{"compound": "C8H11NO7", "space_group": "P-1", "method": "r2SCAN+rVV10", "mean Bader charge on carbon atoms [e]": 0.56, "mean Bader charge on hydrogen atoms [e]": 0.49, "mean Bader charge on oxygen atoms [e]": -1.24, "mean Bader charge on nitrogen atoms [e]": -1.20}
{"compound": "ordered Rb0.5K0.5RuS2", "space_group": "C2", "method": "r2SCAN+rVV10", "mean Bader charge on rubidium atoms [e]": 0.81, "mean Bader charge on potassium atoms [e]": 0.84, "mean Bader charge on ruthenium atoms [e]": 0.54, "mean Bader charge on sulfur atoms [e]": -0.68}
{"compound": "ZnTa5", "space_group": "Cmmm", "method": "r²SCAN", "mean Bader charge on tantalum atoms [e]": 0.14, "mean Bader charge on zinc atoms [e]": -0.68}
{"compound": "Rb3Zn2NiF9", "space_group": "P-3m1", "method": "r2SCAN+U", "mean Bader charge on rubidium atoms [e]": 0.90, "mean Bader charge on zinc atoms [e]": 1.52, "mean Bader charge on nickel atoms [e]": 1.49, "mean Bader charge on fluorine atoms [e]": -0.80}
{"compound": "CuPdSr2P2", "space_group": "P-6m2", "method": "r²SCAN", "mean Bader charge on strontium atoms [e]": 1.43, "mean Bader charge on palladium atoms [e]": -0.56, "mean Bader charge on copper atoms [e]": -0.05, "mean Bader charge on phosphorus atoms [e]": -1.12}
{"compound": "WHf2Si2", "space_group": "P4/mbm", "method": "r²SCAN", "mean Bader charge on hafnium atoms [e]": 1.49, "mean Bader charge on tungsten atoms [e]": -0.38, "mean Bader charge on silicon atoms [e]": -1.30}
{"compound": "PdCu2SiS4", "space_group": "I-42m", "method": "r²SCAN", "mean Bader charge on copper atoms [e]": 0.60, "mean Bader charge on palladium atoms [e]": 0.33, "mean Bader charge on silicon atoms [e]": 2.63, "mean Bader charge on sulfur atoms [e]": -1.04}
{"compound": "CaSiF6·2H2O", "space_group": "P2_1/c", "method": "r²SCAN", "mean Bader charge on calcium atoms [e]": 1.72, "mean Bader charge on hydrogen atoms [e]": 0.63, "mean Bader charge on silicon atoms [e]": 3.42, "mean Bader charge on oxygen atoms [e]": -1.24, "mean Bader charge on fluorine atoms [e]": -0.87}
{"compound": "ordered PbZr0.6Ti0.4O3", "space_group": "Cmm2", "method": "r²SCAN", "mean Bader charge on lead atoms [e]": 1.40, "mean Bader charge on zirconium atoms [e]": 2.64, "mean Bader charge on titanium atoms [e]": 2.30, "mean Bader charge on oxygen atoms [e]": -1.30}
{"compound": "CuSr2N", "space_group": "Cmcm", "method": "r²SCAN", "mean Bader charge on strontium atoms [e]": 1.35, "mean Bader charge on copper atoms [e]": -0.76, "mean Bader charge on nitrogen atoms [e]": -1.95}
{"compound": "TiMgSc2", "space_group": "P4/mmm", "method": "r²SCAN", "mean Bader charge on scandium atoms [e]": 0.97, "mean Bader charge on magnesium atoms [e]": -0.28, "mean Bader charge on titanium atoms [e]": -1.65}
{"compound": "Rh5Ti4Ca", "space_group": "P4/mmm", "method": "r²SCAN", "mean Bader charge on calcium atoms [e]": 1.27, "mean Bader charge on titanium atoms [e]": 1.48, "mean Bader charge on rhodium atoms [e]": -1.44}
{"compound": "RaB2O4", "space_group": "Pbcn", "method": "r²SCAN", "mean Bader charge on radium atoms [e]": 1.71, "mean Bader charge on boron atoms [e]": 2.42, "mean Bader charge on oxygen atoms [e]": -1.63}
{"compound": "C10H13ClN3O3P", "space_group": "P-1", "method": "r2SCAN+rVV10", "mean Bader charge on carbon atoms [e]": 0.35, "mean Bader charge on hydrogen atoms [e]": 0.09, "mean Bader charge on phosphorus atoms [e]": 3.69, "mean Bader charge on oxygen atoms [e]": -1.43, "mean Bader charge on nitrogen atoms [e]": -1.32, "mean Bader charge on chlorine atoms [e]": -0.21}
{"compound": "MgSi", "space_group": "Cmcm", "method": "r²SCAN", "mean Bader charge on magnesium atoms [e]": 1.57, "mean Bader charge on silicon atoms [e]": -1.57}
{"compound": "In4Ti8BN3", "space_group": "P-3m1", "method": "r²SCAN", "mean Bader charge on titanium atoms [e]": 1.41, "mean Bader charge on indium atoms [e]": -0.85, "mean Bader charge on boron atoms [e]": -1.96, "mean Bader charge on nitrogen atoms [e]": -1.97}
{"compound": "VOI2", "space_group": "Immm", "method": "r2SCAN+U+rVV10", "mean Bader charge on vanadium atoms [e]": 1.79, "mean Bader charge on oxygen atoms [e]": -1.09, "mean Bader charge on iodine atoms [e]": -0.35}
{"compound": "SrRhPdSn2", "space_group": "P4/nmm", "method": "r²SCAN", "mean Bader charge on strontium atoms [e]": 1.42, "mean Bader charge on rhodium atoms [e]": -1.09, "mean Bader charge on palladium atoms [e]": -0.78, "mean Bader charge on tin atoms [e]": 0.22}
{"compound": "BiCdSrBaSb", "space_group": "Cmc2_1", "method": "r2SCAN+rVV10", "mean Bader charge on barium atoms [e]": 1.26, "mean Bader charge on strontium atoms [e]": 1.42, "mean Bader charge on cadmium atoms [e]": 0.10, "mean Bader charge on bismuth atoms [e]": -1.36, "mean Bader charge on antimony atoms [e]": -1.42}
{"compound": "Hf3NiAl3Si2", "space_group": "P-62m", "method": "r²SCAN", "mean Bader charge on hafnium atoms [e]": 1.38, "mean Bader charge on nickel atoms [e]": -3.24, "mean Bader charge on aluminum atoms [e]": 1.38, "mean Bader charge on silicon atoms [e]": -2.52}
{"compound": "VAlLi2O4", "space_group": "P-1", "method": "r2SCAN+U", "mean Bader charge on lithium atoms [e]": 0.90, "mean Bader charge on aluminum atoms [e]": 2.58, "mean Bader charge on vanadium atoms [e]": 1.89, "mean Bader charge on oxygen atoms [e]": -1.57}
{"compound": "C6ON2S4F", "space_group": "Cmc21", "method": "r2SCAN+rVV10", "mean Bader charge on carbon atoms [e]": 0.41, "mean Bader charge on oxygen atoms [e]": -1.18, "mean Bader charge on nitrogen atoms [e]": -1.34, "mean Bader charge on sulfur atoms [e]": 0.52, "mean Bader charge on fluorine atoms [e]": -0.69}
{"compound": "VNbTi", "space_group": "P4/nmm", "method": "r²SCAN", "mean Bader charge on titanium atoms [e]": 0.80, "mean Bader charge on niobium atoms [e]": -0.51, "mean Bader charge on vanadium atoms [e]": -0.29}
{"compound": "orthorhombic SnCd2O4", "method": "r²SCAN", "mean Bader charge on cadmium atoms [e]": 1.30, "mean Bader charge on tin atoms [e]": 2.52, "mean Bader charge on oxygen atoms [e]": -1.28}